Simulation summary

r2SCAN predicts that Zn2AlSbSe2 (C222) has a total magnetic moment per atom of 0.00 μB/atom.

r2SCAN gives Ir2Cd3 (P4132) a shear modulus μ of 40 GPa and a tensile modulus of 110 GPa.

r2SCAN predicts that Sc8Hf2N9 (P-1) has a mean atomic volume of 12.1 Å³/atom.

r2SCAN predicts that ScTiC2 (R-3m) has a ρ of 4.28 g cm⁻³, an energy relative to competing phases of 157 meV atom⁻¹, a cohesion energy of 6.62 eV atom⁻¹ and a total DOS at the Fermi energy of 0.44 per eV per atom.

r2SCAN predicts that Sc2Te3 (R-3m) has a bulk modulus K of 22 GPa.

PET-MAD corrected by r2SCAN, by classical dynamics gives NaCu5S3 (P6322) an activation energy of copper self-diffusion in the defect-free crystal from molecular dynamics with a DFT-corrected interatomic potential of 1.52 eV.

HSE06 predicts that LiBC (P-6m2) has a calculated VBM–CBM gap of 0.00 eV.

r2SCAN gives the (10-1) surface of Ag8CuMg15Ga7TiS32 (P1) a surface energy γ of 0.57 J/m2.

r2SCAN+rVV10 gives BaAl2Se4 (Cccm) a ρ of 4.21 g cm⁻³, an energy relative to competing phases of -57 meV atom⁻¹ and a cohesion energy of 4.45 eV atom⁻¹. Experimentally, BaAl2Se4 (P4/nnc) has a density of 4.18 g/cm³ (directly measured density).

r2SCAN predicts that ScGe3Nb10S20 (C2/m) has a mean atomic volume of 19.3 Å³/atom.

r2SCAN predicts that GdCu8Mg3AlSi3Te4Se12 (Pm) (remark: the magnetic order is undecided) has a largest atomic magnetic moment of 6.99 μ_B, a magnetization of 0.11 T and an energy change from FM to the most stable non-FM ordering of -1 meV per magnetic atom.

r2SCAN+rVV10 predicts that GaBrCl2 (Fddd) has an energy of the next band above the CBM at the same k-point, relative to the CBM of 0.00 eV, a minimum splitting between the top two valence bands near the VBM of 0.00 eV, a m_h* along the lightest direction of 0.68 mₑ, a m_h* along the heaviest direction of 4.98 mₑ, an energy separation between the VBM and the opposite-spin valence band edge of 0.00 eV and a vertical energy spacing from the valence band edge to the next band below of 0.11 eV.

r2SCAN+U gives Mn5O8 (R-3m) an energy change from FM to the most stable non-FM ordering of 3 meV per magnetic atom.

r2SCAN gives RbSrLa(PO4)2 (P64) a shear modulus μ of 44 GPa and a tensile modulus of 113 GPa.

rev-vdW-DF2 predicts that Bi3Se4 (R-3m) has a calculated VBM–CBM gap of 0.00 eV.

r2SCAN gives ZnBeTe2 (Pna21) a mean atomic volume of 25.5 Å³/atom.